| crystal | space group | theory | remark | energy of mixing from Hg2SnGeP4 and Hg2SnGeAs4 in the I-4 structure [meV/atom] |
|---|---|---|---|---|
| SnHg2GeAs3P | P1 | vdW-DF-cx | doubtful: it includes the strain energy of another functional's geometry | 1.428 |